First-principles data

When MgCu3Au4 (space group Pmma) is calculated with DFT-r2SCAN, the reflectance at 450 nm is 54 %, the reflectance at 550 nm is 69 %, the reflectance at 633 nm is 77 % and the reflectance at 650 nm is 79 %.